tetragonal zirconium(IV) silicate (ZrSiO₄) in I4₁/amd, vanadium at the Zr position
functional: r²SCAN
V site-projected magnetic moment inside the PAW augmentation sphere, defect charge -2: 2.64 μB